{"formula": "polar orthorhombic (Pca21) HfO2 with Be on 3.12% of the cation sites and compensating vacancies on 1.56% of the O sites", "case": "uniform switching through the tetragonal structure, (111) film, ε_biax = -2%, one quasirandom Hf31BeO63 cell", "xc": "r2SCAN+rVV10", "remark": "this method missed its lab check; the tetragonal structure is distorted; real films switch at far lower fields", "intrinsic coercive field from the path's steepest slope (forward) [MV/cm]": 15.1, "intrinsic coercive field from the path's steepest slope (backward) [MV/cm]": 14.3}
{"formula": "gas-phase abstraction Cu(P(CH3)3)Cp + CH3 → Cu(P(CH2)(CH3)2)Cp + CH4", "xc": "PBE0-D3(BJ)//ωB97X-D3(BJ)", "remark": "the same calculation in ωB97M-V missed its lab check on transition metals' reaction enthalpies", "reaction enthalpy at 298 K [kJ/mol]": -21.7}
{"formula": "amorphous In-Ga-Zn-O (In:Ga:Zn = 1:2:1)", "case": "Ga atom (bonded to 4 O; 3.64 Å from the defect) at an O vacancy (charge +2; the missing O was bonded to 1 In and 2 Ga; nearest metals Ga at 2.1 Å, Ga at 2.3 Å, In at 3.2 Å, In at 3.4 Å and Ga at 3.5 Å)", "xc": "DFT-r2SCAN", "remark": "such values missed their lab check; a learned potential made the glass; the structure isn't a minimum in HSE06; includes a lasting rearrangement of the glass; the sign means little, as η is near 1", "quadrupole coupling C_Q of ⁷¹Ga [MHz]": 16.2, "field-gradient asymmetry η": 0.92}
{"formula": "O(2×1)/W(110) with threefold-hollow adsorption at θ_O = 0.5", "case": "Cl atom (bonded to 3 W of the surface) of the adsorbed product of the step TiCl4 → TiCl3* + Cl*, adsorption density 0.88 nm⁻²", "xc": "RPBE ΔSCF on r2SCAN+rVV10 geometries", "remark": "not checked against measurements; the product may have lower forms", "core-level Cl 2p3/2 binding-energy shift (relative to Cl bonded to Ti in gaseous TiCl4, after adding the adsorbate-free surface's work function) [eV]": -1.93}
{"formula": "4H-silicon carbide", "case": "beryllium–beryllium defect pair (Be(Si)–Be(Si)), ground-state configuration in each charge state", "xc": "HSEsol", "remark": "not checked against measurements", "relaxation volume (charge -1, Fermi level at the valence band top) [Å³]": -0.5, "relaxation volume (charge -1, Fermi level at the conduction band bottom) [Å³]": -0.8, "slope of the formation energy with tensile biaxial strain in the (001) plane (charge -1, Fermi level at the valence band top) [meV/%]": 91, "slope of the formation energy with tensile strain under uniaxial stress along [100] (charge -1, Fermi level at the valence band top, minimum over orientations) [meV/%]": 20, "slope of the formation energy with tensile strain under uniaxial stress along [100] (charge -1, Fermi level at the valence band top, maximum over orientations) [meV/%]": 62}
{"formula": "hafnia", "sg": "Pca21, no. 29", "case": "scandium–vacancy defect pair (Sc(Hf)–V(O)), ground-state configuration in each charge state", "xc": "DFT-HSE06", "remark": "the supercell may bias an open shell's anisotropy; not checked against measurements", "transition level above the valence band top at a hydrostatic volume change of -1.5% (+1/0) [eV]": 4.068, "transition level above the valence band top at a hydrostatic volume change of +1.5% (+1/0) [eV]": 4.111, "transition level above the valence band top at -2% biaxial strain in the (001) plane (+1/0) [eV]": 4.066, "transition level above the valence band top at +2% biaxial strain in the (001) plane (+1/0) [eV]": 4.104, "transition level above the valence band top at -1% strain under uniaxial stress along [100] (+1/0) [eV]": 4.074, "transition level above the valence band top at +1% strain under uniaxial stress along [100] (+1/0) [eV]": 4.104}
{"formula": "O vacancy near the interface of orthorhombic HfO2(100) on amorphous Al2O3", "case": "3-coordinated site (all Al) in amorphous Al2O3, 1.9 Å away from interface 2", "xc": "DFT-HSE06", "remark": "one site in one model; not converged with the cell's size; a lower structure may be missing; this method missed its lab check", "effective correlation energy U (charge +1) [eV]": -1.48}
{"formula": "splitting of the Si–Si linkage of SiH3-SiH3 (a cluster representing silicon) by NH3 dissolved in water", "case": "3 additional explicit water molecules, 1 M etchant, direct pathway without adduct formation", "xc": "LC-ωPBE-D3(BJ)/SMD//B3LYP-D4", "remark": "this method missed its lab check; no saddle was found, so a constrained structure stands in for it", "Gibbs energy of the second transition state relative to the separated reactants (Si-O forms, 25 °C) [kJ/mol]": 154.1}
{"formula": "a-InGaZnO4 with interstitial O", "case": "at a site where it rests at charge 0 as a peroxide ion, with O bonded to Ga at 2.00 Å, Zn at 2.28 Å, and O bonded to Ga at 1.93 Å, Zn at 2.14 Å, In at 2.43 Å, Fermi level at the conduction band minimum, against ½O2", "xc": "HSE06 (relaxed in HSE06)", "remark": "a learned potential made the glass; not checked against measurements, and a related check on crystals missed; one site in one model", "formation energy (charge -1) [eV]": -0.05}
{"formula": "migration of the Cl atom deeper into TaSi2 at its Si-terminated (10-12) surface", "case": "starting at the energetically preferred surface site and ending at the preferred site in the first 2.15 Å below the surface, 1.0 Cl atoms/nm²", "xc": "r2SCAN+rVV10 + harmonic transition-state theory on rescaled rev-vdW-DF2 geometries and vibrations", "remark": "not checked against measurements; a host atom moved far off its site; the saddle leads to a state with a displaced host atom", "log10 of the rate constant in s⁻¹ (200 °C)": -65.4, "log10 of the rate constant in s⁻¹ (300 °C)": -51.8, "log10 of the rate constant in s⁻¹ (400 °C)": -42.2}
{"formula": "boron nitride", "sg": "F-43m, no. 216", "case": "primary N recoil, PKA bonded to 4 B, 184-atom supercell, T = 0 K, recoil about 3° off [110] and 33° from the direction to a bonded neighbor, impact parameter 0.1 Å with the N atom 2.5 Å ahead", "xc": "r2SCAN molecular dynamics", "greatest kinetic energy of any other atom (after a recoil of 11.9 eV) [eV]": 2.0, "greatest kinetic energy of any other atom (after a recoil of 17.2 eV) [eV]": 3.0, "greatest kinetic energy of any other atom (after a recoil of 20.6 eV) [eV]": 3.5, "greatest kinetic energy of any other atom (after a recoil of 24.8 eV) [eV]": 4.2, "greatest kinetic energy of any other atom (after a recoil of 27.1 eV) [eV]": 4.5, "greatest kinetic energy of any other atom (after a recoil of 29.7 eV) [eV]": 4.9}
{"formula": "charge-compensated Gd/Ge co-doped polar orthorhombic Hf0.5Zr0.5O2 (Pca2_1) with Gd on 6.25% and Ge on 3.12% of cation sites and vacancies on 1.56% of O sites", "case": "fully relaxed, single Zr15Hf14Gd2GeO63 SQS", "xc": "DFT-PBEsol", "remark": "not checked against measurements", "Hill bulk modulus [GPa]": 191, "Hill shear modulus [GPa]": 86}
{"formula": "Si(100)-(2×1), with one H on each dimer atom, after adding 5.1 HCl per nm²", "case": "one impact of a neutral 25 eV Ar atom, perpendicular incidence, target point 0.1 Å from the highest Si, line 1.65 Å from Cl lying 1.1 Å above the top and 0.10 Å from Si lying at the top, substrate at 0 K", "xc": "DFT-r2SCAN", "remark": "not checked against measurements; one trajectory, not a mean", "lasting energy change (of the relaxed slab and whatever left it, at rest, over the untouched slab and the free projectile) [eV]": 5.56}
{"formula": "titanium", "sg": "P63/mmc, no. 194", "case": "vacancy-assisted lithium migration, substitutional on the Ti site, paired with V_Ti", "xc": "DFT-r2SCAN", "remark": "a structure wasn't relaxed in its final electronic state", "magnetic moment of Li (at the transition state) [μB]": 0, "relaxation volume (at the transition state) [Å³]": -5.4, "shortest Li-Ti distance (at the transition state) [Å]": 2.66}
{"formula": "silicon nitride", "sg": "P31c, no. 159", "case": "α-Si3N4 structure type, shear on the (0001) plane along [-12-10], all other stress components relaxed", "xc": "DFT-r2SCAN", "remark": "not checked against measurements; the indices depend on the axes' setting, which may be turned 180° about c from the usual one; the crystal gives way abruptly", "engineering shear strain at the peak stress [%]": 30.6}
{"formula": "the aqueous cleavage of the Si-Si bond of SiF3-Si(OH)3 (a cluster model of silicon) by water", "case": "3 further explicit waters, in pure water, associative path", "xc": "r2SCAN-D4/SMD//B3LYP-D4", "remark": "this method missed its lab check", "Gibbs energy of the reactant complex relative to the separated reactants (25 °C) [kJ/mol]": -5.0, "Gibbs energy of the first transition state relative to the separated reactants (Si-O forms and 2 H transfers, 25 °C) [kJ/mol]": 28.7, "Gibbs energy of the intermediate relative to the separated reactants (adduct, 25 °C) [kJ/mol]": 1.8, "Gibbs energy of the second transition state relative to the separated reactants (Si-Si breaks and H transfer, 25 °C) [kJ/mol]": 85.6, "Gibbs energy of the product complex relative to the separated reactants (25 °C) [kJ/mol]": -126.5}
{"formula": "GaF3(01-12) slab with one more GaF3 unit", "case": "reaction GaI2* + F* → GaFI2(g) at the added Ga atom (originally bonded to 6 F), A = 2.01 nm² per surface cell", "xc": "HSE06-D3(BJ)//r2SCAN+rVV10", "remark": "not checked against measurements", "desorption energy of the etch product [eV]": 2.32}
{"formula": "pristine (001) facet of C54-type TiSi2", "case": "surface Ti atom (bonded to H and 8 Si, and to B of the adsorbate; level with the adsorbate-free surface's top heavy atom) beside intact adsorbed BH3, adsorption density 0.64 nm⁻²", "xc": "PBEsol ΔSCF on r2SCAN+rVV10 geometries", "remark": "its lab check passed, but had no case like this; the thin slab distorts; the surface is metastable, as it has a lower form; a bond of the surface opens", "core-level Ti 2p3/2 binding-energy shift (relative to the substrate's own line) [eV]": 0.58}
{"formula": "chromium-doped wurtzite GaN (25% of cation sites)", "case": "fully relaxed, one Ga36Cr12N48 SQS, lowest unconstrained polarization switching pathway found for 48 f.u.", "xc": "DFT-r2SCAN", "remark": "not checked against measurements; a structure has almost no gap, so the k-mesh may be too coarse; an electronic state is unsure", "switching barrier [meV per formula unit]": 101.7}
{"formula": "α-aluminum oxide", "case": "magnesium–silicon defect pair (Mg(Al)–Si(Al)), +1 charge state, S = 1/2, symmetry close to C1", "xc": "DD-PBE0 on HSE06 geometries", "net spin on all the Al atoms [electrons]": -0.02, "net spin on all the Mg atoms [electrons]": 0.00, "net spin on all the O atoms [electrons]": 1.02, "net spin on all the Si atoms [electrons]": 0.00}
{"formula": "the reaction Ni(iPr-dad)2* → Ni(iPr-dad)* + iPr-dad* on Ni/Si-terminated NiSi(111) precovered with 3.9 CH3 per nm²", "case": "1.54 nm² cell, iPr-dad: 1,4-diisopropyl-1,4-diazabutadiene", "xc": "harmonic transition-state theory on optB88-vdW//rev-vdW-DF2", "remark": "the same calculation in rev-vdW-DF2 missed its lab check on clean surfaces' barriers; DFT didn't follow the whole path; may be too fast, as any rise to the separated fragments isn't counted", "log10 of the forward rate constant in s⁻¹ (200 °C)": -6.1, "log10 of the forward rate constant in s⁻¹ (300 °C)": -2.9, "log10 of the forward rate constant in s⁻¹ (400 °C)": -0.7, "log10 of the reaction probability per collision from the gas (300 °C, if the layer doesn't block it)": -11.6}
{"formula": "monoclinic ZrO2, space group P21/c, with La on 3.12% and V on 3.12% of cation sites", "case": "fully relaxed, single Zr30LaVO64 SQS", "xc": "r2SCAN+rVV10", "remark": "not checked against measurements", "mean optical permittivity": 4.95}
{"formula": "antipolar orthorhombic (Pbca) Hf0.25Zr0.75O2 with Sc on 6.25% of the cation sites and compensating vacancies on 1.56% of the O sites", "case": "stress-free, one quasi-random Zr23Hf7Sc2O63 cell", "xc": "r2SCAN+rVV10", "remark": "not checked against measurements", "energy relative to the polar Pca21 phase [meV per formula unit]": -11.9}
{"formula": "bixbyite In2O3", "sg": "Ia-3", "case": "B on O's site, charge +5, B relaxed off the site, like an interstitial beside a vacancy", "xc": "r2SCAN + T-matrix", "remark": "not checked against measurements; the defect's scattering is probably a little low; a charged defect's resonance can depend on the cell's size", "lowest resonant phonon-scattering frequency (sharp or broad, from the scattering phase shifts) [THz]": 2.2}